DFT results

Formula & System & Functional & Remark & Result \\
\hline
porous OSG low-k dielectric (SiCOH) with Si:CH3 = 3:2 (represented by Si₂₇C₁₈O₄₅H₅₄) & one HCl molecule, at the transition state in the bottleneck of one cell, centered 2.37 Å from the nearest atom of the unperturbed glass, shortest contact H···H 2.27 Å & r2SCAN+rVV10 & the glass is a bond-switching model; a lower path may be missing & highest harmonic frequency from the guest-only partial Hessian 2890 cm⁻¹; 2nd highest harmonic frequency of the guest (host atoms fixed) 210 cm⁻¹; 3rd highest harmonic normal-mode frequency of the gas species with the glass network fixed 100 cm⁻¹; 4th highest harmonic normal-mode frequency of the gas species with the glass network fixed 70 cm⁻¹; 5th highest harmonic normal-mode frequency of the gas species with the glass network fixed 50 cm⁻¹ \\
amorphous SiO₂ network & one Ar atom, static, min.-energy site, 1 cell, d(center–nearest atom) = 3.56 Å in pristine glass, min. contact d(Ar···O) = 3.56 Å & r2SCAN+rVV10 & a learned potential made the glass & highest harmonic frequency from the guest-only partial Hessian 30 cm⁻¹ \\